Simulation summary

When a Sb_Al center in silver aluminum disulfide (AgAlS₂) (P3m1) (substituted fraction x = 1/9) is calculated with LDA (remark: doubtful: it includes the strain energy of another functional's geometry), the energy of substitution is 2.60 eV. We ran SevenNet-0 (machine-learned potential) on a Bi_Te center (site 4 of 6) in ordered Cd₀.₅Hg₀.₅Te (P3m1) (substituted fraction x = 1/24) and found that its energy of substitution is 0.58 eV. When Au substituting for Sn (site 2 of 3) in MgSn5Te6 (C2/m) (1 in 15) is calculated with HSE (remark: doubtful: it includes the strain energy of another functional's geometry), the energy of substitution is 1.00 eV. When a Mg_Si center in barium silicide (BaSi₂) (P6/mmm) (substituted fraction x = 1/24) is calculated with GGA-PBEsol, the energy of substitution is 0.06 eV. We ran r²SCAN on a W_Hf center in Hf₆Zr₂N (Fm3̄m) (substituted fraction x = 1/24) and found that its energy of substitution is 1.33 eV. We ran r2SCAN+D3(BJ) on a N_C center in Y₂CI₂ (R3̄m) (substituted fraction x = 1/7) and found that its energy of substitution is -2.22 eV. We ran AM05 on Si substituting for Al (site 2 of 4) in InAl4PAs4 (Imm2) (1 in 20) (remark: doubtful: it includes the strain energy of another functional's geometry) and found that its energy of substitution is 1.58 eV. We ran HSE on a Hf_Ti center (site 1 of 3) in Ti₅Rh₃ (P4/mmm) (substituted fraction x = 1/20) and found that its energy of substitution is 0.16 eV. We ran SOGGA on a Mo_Co center in Co₂ZrSi₂ (I4/mmm) (substituted fraction x = 1/10) and found that its energy of substitution is 2.16 eV. When a Fe_W center in ZrNbW₄ (F4̄3m) (substituted fraction x = 1/16) is calculated with SCAN (remark: doubtful: it includes the strain energy of another functional's geometry), the energy of substitution is 0.67 eV. When an Ag_Mg center in Ca₄MgAu (F4̄3m) (substituted fraction x = 1/4) is calculated with GAM (remark: doubtful: it includes the strain energy of another functional's geometry), the energy of substitution is 0.04 eV. When Ca substituting for Sr in SrB6 (Pm-3m) (1 in 8) is calculated with PET-OMat-S (machine-learned potential), the energy of substitution is 0.30 eV. We ran AM05 on a P_Se center (next to 1 Ga and 3 Ni) in Ni₅GaSe₈ (I4̄m2) (substituted fraction x = 1/16) (remark: doubtful: it includes the strain energy of another functional's geometry) and found that its energy of substitution is 0.22 eV. We ran PET-OMat-S (machine-learned potential) on Nb substituting for Li in ferroelectric LiTaO3 (R3c) (1 in 8) and found that its energy of substitution is 3.52 eV. We ran LDA on a Cl_Se center (site 1 of 2) in Sn₃S₄Se₂ (P3m1) (substituted fraction x = 1/14) (remark: doubtful: it includes the strain energy of another functional's geometry) and found that its energy of substitution is -1.13 eV. When an Ag_W center in δ-tungsten mononitride (P6̄m2) (substituted fraction x = 1/18) is calculated with r²SCAN, the energy of substitution is 0.36 eV. We ran HSE on a Nb_Ti center (site 1 of 3) in Ti₅Sn₂ (C2/m) (substituted fraction x = 1/20) and found that its energy of substitution is 0.32 eV. We ran r²SCAN on Bi substituting for Cr in MgCrO3 (R-3) (1 in 8) and found that its energy of substitution is 3.32 eV. We ran r2SCAN+SOC on a Ra_Rb center in Rb₂Cu₂ZrS₄ (P1̄) (substituted fraction x = 1/6) and found that its energy of substitution is -0.76 eV. When a Cl_Te center (4-fold site) in Pt₄AgTe₈ (I4̄m2) (substituted fraction x = 1/16) is calculated with r²SCAN, the energy of substitution is -0.07 eV. When an Y_La center (9-fold site) in La₂Pt₂Ge₃ (P2₁/m) (substituted fraction x = 1/8) is calculated with r2SCAN+SOC (remark: doubtful: it includes the strain energy of another functional's geometry), the energy of substitution is 0.48 eV. When a Hg_Zn center in Ba₃Sr₃AgZn₂ (P31m) (substituted fraction x = 1/6) is calculated with GGA-PBEsol, the energy of substitution is -0.96 eV. We ran LDA on a Ge_Al center in Ag₂TlAlS₄ (I4̄) (substituted fraction x = 1/4) (remark: doubtful: it includes the strain energy of another functional's geometry) and found that its energy of substitution is 2.60 eV. We ran r²SCAN on a Rb_Ba center (14-fold site) in Ba₅Au₂Bi (Fmmm) (substituted fraction x = 1/20) (remark: doubtful: it includes the strain energy of another functional's geometry) and found that its energy of substitution is 0.45 eV.